According to r2SCAN + dilute-defect thermodynamics, orthorhombic hafnium disilicide (HfSi2) [Cmcm] (0.2 at% Si above stoichiometry) (remark: this method missed its lab check on diffusion in compounds) has an effective activation energy for Si vacancy-mediated diffusion along the a axis at 300 °C (formation + migration) of 2.49 eV, an effective activation energy for diffusion along a via the Hf antisite-vacancy pair at 300 °C (formation + migration) of 6.66 eV and an effective activation energy for Si interstitial-mediated diffusion along the a axis at 300 °C (formation + migration) of 4.02 eV. According to r2SCAN + dilute-defect thermodynamics, orthorhombic zirconium disilicide (ZrSi2) [Cmcm] (0.2 at% Zr above stoichiometry) (remark: this method missed its lab check on diffusion in compounds) has an effective activation energy for diffusion via Si vacancies along the b axis at 300 °C (formation + migration) of 1.60 eV and an effective activation energy for diffusion via Si interstitials along the b axis at 300 °C (formation + migration) of 5.27 eV. At the RPBE + dilute-defect thermodynamics level, orthorhombic titanium disilicide (TiSi2) [Cmcm] (0.2 at% Ti above stoichiometry) (remark: the same calculation in r2SCAN missed its lab check on diffusion in compounds) shows an effective activation energy for diffusion via Si vacancies along the b axis at 300 °C (formation + migration) of 1.66 eV and an effective activation energy for diffusion via Si interstitials along the b axis at 300 °C (formation + migration) of 6.13 eV. At the PBEsol + dilute-defect thermodynamics level, Ti5Si3 [P63/mcm] (0.2 at.% excess Si) (remark: the same calculation in r2SCAN missed its lab check on diffusion in compounds; a lower path may exist) shows an effective Ea of diffusion by the Si vacancy mechanism at 300 °C, basal plane, sum of formation and migration energies of 7.64 eV, a Q_eff ⊥ c (300 °C, Si antisite-vacancy pair, formation + migration) of 5.71 eV, a Q_eff ⊥ c (300 °C, Ti antisite-vacancy pair, formation + migration) of 10.35 eV, a basal-plane apparent activation energy for diffusion by the Si interstitial mechanism at 300 °C, formation plus migration of 4.59 eV and a basal-plane apparent activation energy for diffusion by the Ti interstitial mechanism at 300 °C, formation plus migration of 5.97 eV.